Computed values

Q: What does GGA-PBE give for CoNi7Al8 in Pmmm (+1% biaxial strain in the (001) plane)?
A: The maximum first-shell Ni–neighbour separation r_max is 2.516 Å and the (001) out-of-plane strain is -1.172 %.

Task: estimate the GGA-PBEsol result for Al4Ni3 in C2/m ((100) plane strained biaxially by -2.4%).
Answer: maximum first-shell Ni–neighbour separation r_max 2.513 Å and (100) out-of-plane strain 3.118 %

Q: What does r²SCAN give for TiCoNi2Al2 in Amm2?
A: The maximum first-shell Ni–neighbour separation r_max is 3.080 Å.

Q: What does GGA-PBE give for Co3NiSi8 in C2/m (-1.2% uniaxial strain along [001])?
A: The maximum first-shell Ni–neighbour separation r_max is 2.352 Å and the average transverse strain is 0.392 %.

Q: What does GGA-PBE give for Ge2NiPt3Si2 in Pm ((001) plane strained biaxially by +1.2%)?
A: The maximum first-shell Ni–neighbour separation r_max is 3.115 Å and the (001) out-of-plane strain is -1.222 %.

Task: estimate the GGA-PBEsol result for Ge3Ni5Pt3Si5 in Pm ((001) plane strained biaxially by +1%).
Answer: maximum first-shell Ni–neighbour separation r_max 2.966 Å and (001) out-of-plane strain -1.116 %

Q: What does GGA-PBE give for Cu2NiSn in Cmcm ((001) plane strained biaxially by +0.5%)?
A: The maximum first-shell Ni–neighbour separation r_max is 2.893 Å and the (001) out-of-plane strain is -0.457 %.

Task: estimate the GGA-PBEsol result for CoMnNi2 in Pmmm ((010) plane strained biaxially by +1%).
Answer: maximum first-shell Ni–neighbour separation r_max 2.553 Å and (010) out-of-plane strain -1.053 %

Q: What does GGA-PBEsol give for CoFeNiPd in Pmmm ((100) plane strained biaxially by +1.5%)?
A: The maximum first-shell Ni–neighbour separation r_max is 2.610 Å and the (100) out-of-plane strain is -1.861 %.

Task: estimate the GGA-PBEsol result for B2CoFe2Ni in Pma2 ((001) plane strained biaxially by +0.5%).
Answer: maximum first-shell Ni–neighbour separation r_max 2.677 Å and (001) out-of-plane strain -0.400 %

Task: estimate the GGA-PBE result for Hg3Ni4Sn3 in P2/m ((001) plane strained biaxially by -0.75%).
Answer: maximum first-shell Ni–neighbour separation r_max 3.005 Å and (001) out-of-plane strain 0.916 %

Q: What does GGA-PBEsol give for Na2NiO2 in Immm (+2% uniaxial strain along [100])?
A: The maximum first-shell Ni–neighbour separation r_max is 1.886 Å and the average transverse strain is -0.355 %.

Q: What does GGA-PBEsol give for Fe7Co5Ni2 in P2/m (+2% uniaxial strain along [001])?
A: The maximum first-shell Ni–neighbour separation r_max is 2.794 Å and the average transverse strain is -0.857 %.

Q: What does GGA-PBE give for Ni2GeSi in Pmn21?
A: The maximum first-shell Ni–neighbour separation r_max is 2.887 Å.

Q: What does rev-vdW-DF2 give for Cl4NiPb in C2/m ((100) plane strained biaxially by -4.5%)?
A: The maximum first-shell Ni–neighbour separation r_max is 2.418 Å and the (100) out-of-plane strain is 5.256 %.

Q: What does GGA-PBE give for Fe7Ni in C2/m (+0.8% strain applied along the [100] axis)?
A: The maximum first-shell Ni–neighbour separation r_max is 2.494 Å and the average transverse strain is -0.200 %.